DFT results

At the harmonic transition-state theory on r2SCAN+rVV10//rev-vdW-DF2 level, SiFN(CH<sub>3</sub>)<sub>2</sub>(ads) → SiN(CH<sub>3</sub>)<sub>2</sub>(ads) + F(ads) on Si-terminated Mo<sub>3</sub>Si(110) (remark: the same calculation in rev-vdW-DF2 missed its lab check on barriers) shows a log10 of the forward rate constant in s⁻¹ (200 °C) of 4.7, a log10 of the forward rate constant in s⁻¹ (300 °C) of 6.1, a log10 of the forward rate constant in s⁻¹ (400 °C) of 7.1 and a log10 of the backward rate constant in s⁻¹ (300 °C, per site at unit coverages) of 9.5. At the harmonic transition-state theory on r2SCAN+rVV10//rev-vdW-DF2 level, Al(CH3)Cl2(a) → AlCl2(a) + CH3(a) at the Al-terminated Al3Ti(110) surface (remark: the same calculation in rev-vdW-DF2 missed its lab check on barriers) shows a log10 of the forward rate constant in s⁻¹ (200 °C) of 8.6, a log10 of the forward rate constant in s⁻¹ (300 °C) of 9.2, a log10 of the forward rate constant in s⁻¹ (400 °C) of 9.7, a log10 of the backward rate constant in s⁻¹ (300 °C, per site at unit coverages) of 12.2 and a log10 of the reaction probability per collision from the gas (300 °C) of 0.0. According to harmonic transition-state theory on r2SCAN+rVV10//rev-vdW-DF2, the reaction IrO(chd)* → Ir(chd)* + O* on Ir(211) (chd: 1,3-cyclohexadiene) (remark: the same calculation in rev-vdW-DF2 missed its lab check on barriers; the saddle has no imaginary mode on a rigid slab) has a log10 of the forward rate constant in s⁻¹ (200 °C) of 8.9, a log10 of the forward rate constant in s⁻¹ (300 °C) of 9.5, a log10 of the forward rate constant in s⁻¹ (400 °C) of 10.0 and a log10 of the backward rate constant in s⁻¹ (300 °C, per site at unit coverages) of 0.6. According to harmonic transition-state theory on r2SCAN+rVV10//rev-vdW-DF2, NH<sub>2</sub>* → NH* + H* on Ru(0001) at a NH precoverage of 5.9 nm⁻² (1.02 nm² of surface per periodic cell) (remark: the same calculation in rev-vdW-DF2 missed its lab check on clean surfaces' barriers; the layer rearranges into a lower form than its reference; counts from the reactant's rearranged layer) has a log10 of the forward rate constant in s⁻¹ (200 °C) of 4.0, a log10 of the forward rate constant in s⁻¹ (300 °C) of 5.6 and a log10 of the forward rate constant in s⁻¹ (400 °C) of 6.7. According to harmonic transition-state theory on optB88-vdW//rev-vdW-DF2, the reaction CH3CHCH* → CH3CCH* + H* on Rh(111) (remark: the same calculation in rev-vdW-DF2 missed its lab check on barriers) has a log10 of the forward rate constant in s⁻¹ (200 °C) of 10.7, a log10 of the forward rate constant in s⁻¹ (300 °C) of 11.1, a log10 of the forward rate constant in s⁻¹ (400 °C) of 11.4 and a log10 of the backward rate constant in s⁻¹ (300 °C, per site at unit coverages) of 6.7. According to harmonic transition-state theory on optB88-vdW//rev-vdW-DF2, the reaction WCl6* → WCl5* + Cl* on W(110) (remark: the same calculation in rev-vdW-DF2 missed its lab check on barriers; it probably has a faster way to split) has a log10 of the forward rate constant in s⁻¹ (200 °C) of 11.7, a log10 of the forward rate constant in s⁻¹ (300 °C) of 11.9, a log10 of the forward rate constant in s⁻¹ (400 °C) of 12.0, a log10 of the backward rate constant in s⁻¹ (300 °C, per site at unit coverages) of -19.9 and a log10 of the reaction probability per collision from the gas (300 °C) of 0.0. At the harmonic transition-state theory on rev-vdW-DF2 level, Al(CH<sub>3</sub>)<sub>2</sub>* → Al(CH<sub>3</sub>)* + CH<sub>3</sub>* on Mo(110) (remark: this method missed its lab check on barriers; no saddle, as the path falls straight to the products) shows a log10 of the forward rate constant in s⁻¹ (200 °C) of 13.0, a log10 of the forward rate constant in s⁻¹ (300 °C) of 12.9, a log10 of the forward rate constant in s⁻¹ (400 °C) of 12.8 and a log10 of the backward rate constant in s⁻¹ (300 °C, per site at unit coverages) of 6.8. At the harmonic transition-state theory on rev-vdW-DF2 level, the decomposition SiFCH3* → SiCH3* + F* over Si-terminated PtSi(011), indexed with b < a < c (remark: this method missed its lab check on barriers) shows a log10 of the forward rate constant in s⁻¹ (200 °C) of 7.9, a log10 of the forward rate constant in s⁻¹ (300 °C) of 8.6, a log10 of the forward rate constant in s⁻¹ (400 °C) of 9.1 and a log10 of the backward rate constant in s⁻¹ (300 °C, per site at unit coverages) of 4.7. At the harmonic transition-state theory on optB88-vdW//rev-vdW-DF2 level, the dissociation of adsorbed CH<sub>3</sub>CH(CH<sub>3</sub>)NCHCHNC(CH<sub>3</sub>)CH<sub>3</sub> into adsorbed CH<sub>3</sub>CH(CH<sub>3</sub>)NCHCHNC(CH<sub>2</sub>)CH<sub>3</sub> and H on the Al/Co-terminated CoAl(110) surface (remark: the same calculation in rev-vdW-DF2 missed its lab check on barriers; the program warned about an electronic state) shows a log10 of the forward rate constant in s⁻¹ (200 °C) of 7.0, a log10 of the forward rate constant in s⁻¹ (300 °C) of 8.2, a log10 of the forward rate constant in s⁻¹ (400 °C) of 9.0 and a log10 of the backward rate constant in s⁻¹ (300 °C, per site at unit coverages) of 1.6. According to harmonic transition-state theory on RPBE//rev-vdW-DF2, the cleavage of one I atom from adsorbed HfNI to form HfN* and I* on the Hf/N termination of HfN(100) (remark: the program warned about an electronic state; the saddle has no imaginary mode on a rigid slab; the saddle is mainly another motion than the bond's breaking) has a log10 of the forward rate constant in s⁻¹ (200 °C) of 7.3, a log10 of the forward rate constant in s⁻¹ (300 °C) of 8.2, a log10 of the forward rate constant in s⁻¹ (400 °C) of 8.8 and a log10 of the backward rate constant in s⁻¹ (300 °C, per site at unit coverages) of 9.9. According to harmonic transition-state theory on RPBE//rev-vdW-DF2, CHNH* → CH* + NH* on Cu(111) has a log10 of the forward rate constant in s⁻¹ (200 °C) of -5.0, a log10 of the forward rate constant in s⁻¹ (300 °C) of -2.0, a log10 of the forward rate constant in s⁻¹ (400 °C) of 0.1 and a log10 of the backward rate constant in s⁻¹ (300 °C, per site at unit coverages) of 5.9. At the harmonic transition-state theory on r2SCAN+rVV10//rev-vdW-DF2 level, the dissociation of adsorbed SiBr<sub>2</sub>I into adsorbed SiBr<sub>2</sub> and adsorbed I on the Si-terminated (021) surface of C49-TiSi<sub>2</sub> (indexed with a < c < b) (remark: the same calculation in rev-vdW-DF2 missed its lab check on barriers; the surface itself rearranges; a bond is so stretched that an adsorbate may be little more than its pieces; a lower path, on which other bonds change too, may exist; the barrier may be far too high, as the path may not begin at the reactant's lowest pose) shows a log10 of the forward rate constant in s⁻¹ (200 °C) of 9.4, a log10 of the forward rate constant in s⁻¹ (300 °C) of 10.0 and a log10 of the forward rate constant in s⁻¹ (400 °C) of 10.5. At the harmonic transition-state theory on r2SCAN+rVV10//rev-vdW-DF2 level, cyclo[CH<sub>2</sub>CH<sub>2</sub>CH<sub>2</sub>CH<sub>2</sub>CH]_ads → cyclo[CH<sub>2</sub>CH<sub>2</sub>CH<sub>2</sub>CHCH]_ads + H_ads at the cobalt (0001) surface (remark: the same calculation in rev-vdW-DF2 missed its lab check on barriers) shows a log10 of the forward rate constant in s⁻¹ (200 °C) of 12.3, a log10 of the forward rate constant in s⁻¹ (300 °C) of 12.4, a log10 of the forward rate constant in s⁻¹ (400 °C) of 12.6 and a log10 of the backward rate constant in s⁻¹ (300 °C, per site at unit coverages) of 8.3. At the harmonic transition-state theory on r2SCAN+rVV10//rev-vdW-DF2 level, the reaction HI* + O* → OH* + I* on Si-terminated hexagonal MoSi2(10-11) (remark: the same calculation in rev-vdW-DF2 missed its lab check on barriers) shows a log10 of the forward rate constant in s⁻¹ (200 °C, per site at unit coverages) of 11.3, a log10 of the forward rate constant in s⁻¹ (300 °C, per site at unit coverages) of 11.5 and a log10 of the forward rate constant in s⁻¹ (400 °C, per site at unit coverages) of 11.6. According to harmonic transition-state theory on optB88-vdW//rev-vdW-DF2, the reaction Ti(HI)(NH)I* → Ti(NH)I* + HI* on N/Ti-terminated TiN(100) (remark: the same calculation in rev-vdW-DF2 missed its lab check on barriers) has a log10 of the forward rate constant in s⁻¹ (200 °C) of 10.1, a log10 of the forward rate constant in s⁻¹ (300 °C) of 10.7, a log10 of the forward rate constant in s⁻¹ (400 °C) of 11.1 and a log10 of the backward rate constant in s⁻¹ (300 °C, per site at unit coverages) of 12.7. At the harmonic transition-state theory on rev-vdW-DF2 level, the reaction EtCpH* → (EtCp)* + H* on Ru/Si-terminated CsCl-type RuSi(110) (EtCpH: 1-ethylcyclopentadiene) (remark: this method missed its lab check on barriers) shows a log10 of the forward rate constant in s⁻¹ (200 °C) of 6.1, a log10 of the forward rate constant in s⁻¹ (300 °C) of 7.4, a log10 of the forward rate constant in s⁻¹ (400 °C) of 8.4, a log10 of the backward rate constant in s⁻¹ (300 °C, per site at unit coverages) of 7.5 and a log10 of the reaction probability per collision from the gas (300 °C) of -0.1.